Simulation summary

trigonal MoSiC2 (P3m1) (+2.4% biaxial strain in the (10-10) plane, other dimensions held) was studied in DFT-LDA, where its electronic density of states near the Fermi level (within about 0.2 eV) equals 0.423 states/eV per atom, its strain energy per atom equals 21.37 meV/atom and its mean in-plane stress σ∥ (positive = tensile) equals 12.74 GPa.